{"formula": "an O vacancy holding one H in amorphous In-Al oxide (In:Al = 2:1)", "case": "mean over sites", "xc": "DD-PBE0 + transition-state theory with r2SCAN prefactors", "remark": "a learned potential made the glass; not checked against measurements", "log10(rate/s⁻¹) at T = 100 °C, hydroxyl formation from H bound to metal, lowest-barrier hop, defect charge +1": -1.0, "log10(rate/s⁻¹) at T = 250 °C, hydroxyl formation from H bound to metal, lowest-barrier hop, defect charge +1": 3.1, "log10(rate/s⁻¹) at T = 400 °C, hydroxyl formation from H bound to metal, lowest-barrier hop, defect charge +1": 5.4}
{"formula": "an interstitial N2 molecule in amorphous InGaZnO4 of low density (5.24 g/cm³)", "case": "mean over sites beside voids", "xc": "HSE06 + transition-state theory with r2SCAN prefactors", "remark": "a learned potential made the glass; not checked against measurements; a lower hop is often missed; one hop doesn't show how mobile it is", "decimal logarithm of the lowest-barrier N2 hopping rate per second at 100 °C, charge 0": -13.2, "decimal logarithm of the lowest-barrier N2 hopping rate per second at 250 °C, charge 0": -6.1, "decimal logarithm of the lowest-barrier N2 hopping rate per second at 400 °C, charge 0": -2.1}
{"formula": "one H atom captured in an O vacancy in a-InGaZnO_x (In:Ga:Zn = 3:2:1)", "case": "mean of the values at the individual sites", "xc": "DD-PBE0 + transition-state theory with r2SCAN prefactors", "remark": "a learned potential made the glass; not checked against measurements; in r2SCAN it would probably ionise first at some sites", "log10(rate/s⁻¹) at T = 100 °C, hydroxyl formation from H bound to metal, lowest-barrier hop, defect charge +1": -2.3, "log10(rate/s⁻¹) at T = 250 °C, hydroxyl formation from H bound to metal, lowest-barrier hop, defect charge +1": 2.1, "log10(rate/s⁻¹) at T = 400 °C, hydroxyl formation from H bound to metal, lowest-barrier hop, defect charge +1": 4.6}
{"formula": "H interstitial in 3:1:2 (In:W:Zn) amorphous In-W-Zn oxide", "case": "mean of the values at the individual sites", "xc": "HSE06 + transition-state theory with r2SCAN prefactors", "remark": "a learned potential made the glass; not checked against measurements", "log10(rate/s⁻¹) at T = 100 °C, hydroxyl formation from H bound to metal, lowest-barrier hop, defect charge -1": 0.8, "log10(rate/s⁻¹) at T = 250 °C, hydroxyl formation from H bound to metal, lowest-barrier hop, defect charge -1": 4.3, "log10(rate/s⁻¹) at T = 400 °C, hydroxyl formation from H bound to metal, lowest-barrier hop, defect charge -1": 6.2}
{"formula": "F at an interstitial site in amorphous Ga-Zn oxide (Ga:Zn = 1:1 at. ratio)", "case": "mean of the values at the individual sites", "xc": "r2SCAN + transition-state theory", "remark": "a learned potential made the glass; not checked against measurements; a lower hop is often missed; one hop doesn't show how mobile it is", "log10 of the lowest-barrier hop rate per second, charge -1, F moving to another site, at 100 °C": -0.6, "log10 of the lowest-barrier hop rate per second, charge -1, F moving to another site, at 250 °C": 3.3, "log10 of the lowest-barrier hop rate per second, charge -1, F moving to another site, at 400 °C": 5.4}
{"formula": "F at an interstitial site in amorphous In-Ga oxide (In:Ga = 1:1 at. ratio)", "case": "mean of the values at the individual sites", "xc": "DD-PBE0 + transition-state theory with r2SCAN prefactors", "remark": "a learned potential made the glass; not checked against measurements; a lower hop is often missed; one hop doesn't show how mobile it is", "log10 of the lowest-barrier hop rate per second, charge -1, F moving to another site, at 100 °C": -0.8, "log10 of the lowest-barrier hop rate per second, charge -1, F moving to another site, at 250 °C": 3.1, "log10 of the lowest-barrier hop rate per second, charge -1, F moving to another site, at 400 °C": 5.2}
{"formula": "H interstitial in 1:1:2 (In:Ga:Zn) amorphous In-Ga-Zn oxide", "case": "mean of the values at the individual sites", "xc": "r2SCAN + transition-state theory", "remark": "a learned potential made the glass; not checked against measurements; leaves out hops that are too fast for the theory, which lowers the mean", "log10 of the intersite proton jump rate in Hz at 400 °C, lowest-barrier hop between O sites, charge state +1": 8.3}
{"formula": "H interstitial in 1:1:1 (In:Ga:Mg) amorphous In-Ga-Mg oxide", "case": "mean of the values at the individual sites", "xc": "HSE06 (relaxed in HSE06) + transition-state theory with r2SCAN prefactors", "remark": "a learned potential made the glass; not checked against measurements", "log10 of the intersite proton jump rate in Hz at 100 °C, lowest-barrier hop between O sites, charge state +1": 4.3, "log10 of the intersite proton jump rate in Hz at 250 °C, lowest-barrier hop between O sites, charge state +1": 6.8, "log10 of the intersite proton jump rate in Hz at 400 °C, lowest-barrier hop between O sites, charge state +1": 8.2}